Crystal & Symmetry & Method & Result \\
\hline
ordered Cs0.5Li0.5ZnP & P-3m1 & PET-OMat-S (machine-learned potential) & C44 18.41 GPa; ν_VRH 0.271; longitudinal sound velocity vl (polycrystalline) 3.967 km/s; transverse acoustic velocity vT in polycrystalline form 2.223 km/s; Debye temperature derived from elastic moduli 263.8 K \\
AuGaS2 & I-42m & SevenNet-l3i5 (machine-learned potential) & C44 1.30 GPa; ω_max(Γ) of the simulation cell 367.1 cm⁻¹; ν_VRH 0.352 \\
KMgPCl6 & P312 & PET-MAD-S 1.6 (machine-learned potential) & C44 8.44 GPa; ν_VRH 0.325; longitudinal sound velocity vl (polycrystalline) 3.795 km/s; transverse acoustic velocity vT in polycrystalline form 1.933 km/s; Debye temperature derived from elastic moduli 214.0 K \\
Fe3As2 & P-3m1 & SevenNet-0 (machine-learned potential) & C44 16.02 GPa; ν_VRH 0.432; longitudinal sound velocity vl (polycrystalline) 4.120 km/s; transverse acoustic velocity vT in polycrystalline form 1.425 km/s; Debye temperature derived from elastic moduli 201.4 K \\
ordered Hg0.5Zn0.5Se & I-42d & Stillinger-Weber (force field) & C44 28.79 GPa; ν_VRH 0.329; longitudinal sound velocity vl (polycrystalline) 3.571 km/s; transverse acoustic velocity vT in polycrystalline form 1.804 km/s; Debye temperature derived from elastic moduli 205.0 K \\
zinc zirconate (ZnZrO3) & R-3 & PET-OMat-S (machine-learned potential) & C44 20.90 GPa; ν_VRH 0.404; longitudinal sound velocity vl (polycrystalline) 5.772 km/s; transverse acoustic velocity vT in polycrystalline form 2.319 km/s; Debye temperature derived from elastic moduli 341.3 K \\
LiAgS & F-43m & DFT-HSE06 & C44 19.80 GPa; ν_VRH 0.333; longitudinal sound velocity vl (polycrystalline) 4.224 km/s; transverse acoustic velocity vT in polycrystalline form 2.116 km/s; Debye temperature derived from elastic moduli 270.1 K \\
ScHf2B6 & P6/mmm & PET-OMAD-S (machine-learned potential) & C44 206.4 GPa; ν_VRH 0.135; longitudinal sound velocity vl (polycrystalline) 7.400 km/s; transverse acoustic velocity vT in polycrystalline form 4.806 km/s; Debye temperature derived from elastic moduli 734.5 K \\
RaGa2H6 & R3m & PET-MAD-S 1.6 (machine-learned potential) & C44 7.14 GPa; ν_VRH 0.297; longitudinal sound velocity vl (polycrystalline) 2.578 km/s; transverse acoustic velocity vT in polycrystalline form 1.384 km/s; Debye temperature derived from elastic moduli 177.0 K \\
In4AlP5 & R3m & PET-OMAD-S (machine-learned potential) & C44 28.59 GPa; ν_VRH 0.295; HV (empirical estimate) 4.915 GPa; longitudinal sound velocity vl (polycrystalline) 5.061 km/s; transverse acoustic velocity vT in polycrystalline form 2.729 km/s; Debye temperature derived from elastic moduli 312.9 K \\
MoNiCu2 & P4mm & PET-OMat-S (machine-learned potential) & C44 111.0 GPa; ν_VRH 0.323; longitudinal sound velocity vl (polycrystalline) 5.391 km/s; transverse acoustic velocity vT in polycrystalline form 2.758 km/s; Debye temperature derived from elastic moduli 396.0 K \\
Mg2YAg & F-43m & DFT-PBEsol & C44 39.45 GPa; ν_VRH 0.304; longitudinal sound velocity vl (polycrystalline) 4.377 km/s; transverse acoustic velocity vT in polycrystalline form 2.323 km/s; Debye temperature derived from elastic moduli 277.6 K \\
ordered Cd0.75Zn0.25Se0.5Te0.5 & P3m1 & Stillinger-Weber (force field) & C44 21.98 GPa; ν_VRH 0.289; longitudinal sound velocity vl (polycrystalline) 3.764 km/s; transverse acoustic velocity vT in polycrystalline form 2.050 km/s; Debye temperature derived from elastic moduli 220.7 K \\
B7N2P4As & R3m & PET-OMat-S (machine-learned potential) & C44 136.2 GPa; ν_VRH 0.216; HV (empirical estimate) 17.98 GPa; longitudinal sound velocity vl (polycrystalline) 9.776 km/s; transverse acoustic velocity vT in polycrystalline form 5.886 km/s; Debye temperature derived from elastic moduli 886.7 K \\
Ga2Al5P4Sb3 & R3m & SevenNet-l3i5 (machine-learned potential) & C44 27.29 GPa; ν_VRH 0.293; HV (empirical estimate) 4.503 GPa; longitudinal sound velocity vl (polycrystalline) 5.241 km/s; transverse acoustic velocity vT in polycrystalline form 2.835 km/s; Debye temperature derived from elastic moduli 324.7 K \\
In6ZnGeN8 & P-42m & DFT-PBEsol & C44 84.78 GPa; ν_VRH 0.320; longitudinal sound velocity vl (polycrystalline) 5.707 km/s; transverse acoustic velocity vT in polycrystalline form 2.939 km/s; Debye temperature derived from elastic moduli 402.6 K \\
YScSb2 & R-3m & PET-OMAD-S (machine-learned potential) & C44 55.64 GPa; ν_VRH 0.259; longitudinal sound velocity vl (polycrystalline) 4.415 km/s; transverse acoustic velocity vT in polycrystalline form 2.516 km/s; Debye temperature derived from elastic moduli 279.4 K \\
ScPd5S & P4/mmm & DFT-PBEsol & C44 56.26 GPa; ν_VRH 0.349; longitudinal sound velocity vl (polycrystalline) 5.050 km/s; transverse acoustic velocity vT in polycrystalline form 2.434 km/s; Debye temperature derived from elastic moduli 328.6 K \\
AlSc2In3N6 & P3m1 & PET-OMat-S (machine-learned potential) & C44 89.13 GPa; ν_VRH 0.264; longitudinal sound velocity vl (polycrystalline) 6.991 km/s; transverse acoustic velocity vT in polycrystalline form 3.958 km/s; Debye temperature derived from elastic moduli 576.1 K \\
BaFeCoP2 & I-4m2 & MACE-MPA-0 (machine-learned potential) & C44 49.93 GPa; ν_VRH 0.280; longitudinal sound velocity vl (polycrystalline) 5.277 km/s; transverse acoustic velocity vT in polycrystalline form 2.919 km/s; Debye temperature derived from elastic moduli 369.0 K \\
Sr2TeI2 & P-3m1 & PET-MAD-S 1.6+D3(BJ) (machine-learned potential) & C44 8.00 GPa; ν_VRH 0.280 \\
ordered Zn0.2Hg0.8S0.4Te0.6 & R3m & PET-OMat-S (machine-learned potential) & C44 13.60 GPa; ν_VRH 0.327; longitudinal sound velocity vl (polycrystalline) 2.949 km/s; transverse acoustic velocity vT in polycrystalline form 1.495 km/s; Debye temperature derived from elastic moduli 158.2 K \\
Ti3V3C4Si2 & P3m1 & PET-OMAD-S (machine-learned potential) & C44 181.2 GPa; ν_VRH 0.221; longitudinal sound velocity vl (polycrystalline) 8.722 km/s; transverse acoustic velocity vT in polycrystalline form 5.222 km/s; Debye temperature derived from elastic moduli 773.9 K \\
CdGeIn4O8 & R3m & SevenNet-l3i5 (machine-learned potential) & C44 28.12 GPa; ν_VRH 0.358; longitudinal sound velocity vl (polycrystalline) 4.952 km/s; transverse acoustic velocity vT in polycrystalline form 2.326 km/s; Debye temperature derived from elastic moduli 319.9 K \\